Within r2SCAN on r2SCAN+rVV10 geometries, a surface Al atom (bonded to F and 2 N, and to F of the adsorbate; 1.8 Å below the adsorbate-free surface's top heavy atom) beside reacted CF2 (split into C (on Al and N) and 2 × F (on Al)) on AlN(0001), with three F for every four top Al atoms (coverage 1.00 per nm²) (remark: the slab has an unscreened polarization field; other products may be lower) is found to have a Bader charge of Al (ground state) of 2.45 e and a Bader charge of Al (with the core hole, counting its charge) of 2.85 e.
A surface Al atom (bonded to H and 9 Al; 0.2 Å above the adsorbate-free surface's top heavy atom) beside the adsorbed product of the step NH2* → NH* + H* (earlier: NH2 is adsorbed alone) on bare Al(111) slab (adsorbate coverage of 0.91 per nm²) was studied in r2SCAN on r2SCAN+rVV10 geometries (remark: the product may have lower forms), where its Bader charge of Al (ground state) equals 0.77 e and its Bader charge of Al (with the core hole, counting its charge) equals -0.62 e.
Within r2SCAN meta-GGA, lanthanum substituting for aluminum neighboring silicon substituting for aluminum in alpha-Al2O3 (q = -1) is found to have a Bader charge of Al (one atom 3.7 Å from the defect's centre) of 2.46 e, a Bader charge of O (one atom 4.0 Å from the defect's centre) of -1.68 e, a Bader charge of O (one atom 4.1 Å from the defect's centre) of -1.60 e, a Bader charge of O (one atom 4.2 Å from the defect's centre) of -1.67 e and a Bader charge of Al (one atom 4.4 Å from the defect's centre) of 2.50 e.
An Al atom (bonded to H and 2 C) of intact adsorbed AlHMe2 on bare Ir(111) slab (adsorbate coverage of 0.98 per nm²) was studied in r2SCAN on r2SCAN+rVV10 geometries (remark: at best metastable, as a reacted form is lower; a charge-transfer final state, so the main line may lie higher), where its Bader charge of Al (with the core hole, counting its charge) equals 1.88 e and its adsorbate's gain of Bader electrons with the core hole (which overstates the charge transfer) equals 0.76.
Within r2SCAN on r2SCAN+rVV10 geometries, an Al atom (in C4H10AlO; bonded to O and C, and to 3 Cu of the surface) of the adsorbed product of the step AlMe2(OiPr) → AlMe(OiPr)* + Me* on bare Cu(111) slab (adsorbate coverage of 1.14 per nm²) (remark: the product may have lower forms) is found to have a Bader charge of Al (ground state) of 2.04 e, a Bader charge of Al (with the core hole, counting its charge) of 1.38 e and an adsorbate's gain of Bader electrons with the core hole (which overstates the charge transfer) of 1.48.
Within r2SCAN meta-GGA, Be on Al's site next to O on As's site in zinc-blende AlAs (F-43m) (charge 0, atom: Al with 1 O at 1.92 Å and 3 As at 2.46 to 2.52 Å, 1.9 Å from the defect) is found to have a Bader charge of Al (ground state) of 2.09 e and a change in the Bader charge of Al (from the perfect crystal) of 0.10 e.
Cobalt substituting for aluminum in rhombohedral LaAlO3 (charge 0, atom: Al with 6 O at 1.89 to 1.91 Å, 3.8 Å from the defect) was studied in r2SCAN meta-GGA, where its Bader charge of Al (ground state) equals 2.52 e and its change in the Bader charge of Al (from the perfect crystal) equals 0.00 e.
Within r2SCAN on r2SCAN+rVV10 geometries, an Al atom (bonded to C, and to 3 Mo of the surface) of intact adsorbed AlHMe2 on bare Mo(110) slab (adsorbate coverage of 0.89 per nm²) (remark: partly dissociated, with a bond stretched by over 18%; at best metastable, as a reacted form is lower) is found to have a Bader charge of Al (ground state) of 1.69 e, a Bader charge of Al (with the core hole, counting its charge) of 0.93 e and an adsorbate's gain of Bader electrons with the core hole (which overstates the charge transfer) of 1.51.
Within r2SCAN meta-GGA, vacancy-assisted aluminum migration in Mo3Si (Pm-3n, cubic) (substitutional on the Mo site, paired with V_Mo) is found to have a Bader charge of Al (in the lowest state) of 1.66 e, a magnetic moment of Al (in the lowest state) of 0 μB, a relaxation volume (in the lowest state) of -5.6 Å³, a shortest Al-Si distance (in the lowest state) of 2.63 Å and a shortest Al-Mo distance (in the lowest state) of 2.67 Å.
An Al atom (bonded to 3 Cl, and to O of the surface) of intact adsorbed AlCl3 on α-cristobalite SiO2(101) surface carrying 4.9 Si-H per nm² (adsorbate coverage of 0.61 per nm²) was studied in r2SCAN on r2SCAN+rVV10 geometries, where its Bader charge of Al (ground state) equals 2.40 e, its Bader charge of Al (with the core hole, counting its charge) equals 2.62 e and its adsorbate's gain of Bader electrons with the core hole (which overstates the charge transfer) equals 0.14.
Aluminum substituting for titanium neighboring a vacancy on the oxygen sublattice in rutile TiO2 (charge +1, atom: Al with 5 O at 1.77 to 1.88 Å, part of the defect) was studied in r2SCAN meta-GGA, where its Bader charge of Al (ground state) equals 2.50 e.